r2SCAN+D3(BJ) gives an ultrathin sheet of CdSiS$_3$ (P3m1) (2 layers thick) (remark: doubtful: it includes the strain energy of another functional's geometry) a cleavage energy of 0.40 J m⁻².
PBE predicts that a V$_{\mathrm{Se}}$ (q = 0) center in Zn$_2$SSe (P$\bar{4}$m2) (biaxially strained by +3% in the (001) plane, cell of 32 atoms) has a calculated width of the largest electronic gap close to E$_F$ of 1.615 eV and a calculated highest occupied to lowest unoccupied eigenvalue gap of 1.615 eV.
PBE0@PBE predicts that the (11$\bar{2}$0) face of zinc silicon nitride (ZnSiN$_2$) (P3m1) (7.7-Å-thick slab) has a calculated minimum direct band gap of 3.192 eV.
LAK gives the (001) surface of BaSeS3 (P21/m) (13.6 Å film) (remark: doubtful: it includes the strain energy of another functional's geometry) a surface energy γ of 0.19 J m⁻².
PBEsol0 predicts that an O$_{\mathrm{i}}$ (q = 0) center in Ge$_5$Si$_2$ (P$\bar{1}$) (28 atoms per supercell) has a calculated width of the largest electronic gap close to E$_F$ of 1.605 eV and a calculated highest occupied to lowest unoccupied eigenvalue gap of 1.605 eV.
WC predicts that the (001) face of palladium monosilicide (PdSi) (P2$_1$3) (7.3-Å-thick slab) (remark: doubtful: it includes the strain energy of another functional's geometry) has a surface energy γ of 0.91 J m⁻².
PBE+D3(BJ) predicts that an ultrathin sheet of Sn$_3$GeS$_4$Se$_4$ (P3m1) (2 layers thick) has a CBM effective mass of 0.36 m₀.
PBE gives a V$_{\mathrm{P}}$ (q = 0) center (next to 4 Co and 3 Ni) in Co$_3$Ni$_3$P$_4$ (Pmm2) (30 atoms per supercell) (remark: doubtful: the average over energy may be far from the value at the Fermi level itself, and can even change the other way) an electronic DOS in a window of about ±0.4 eV centered on the Fermi energy of 0.430 states/eV per atom.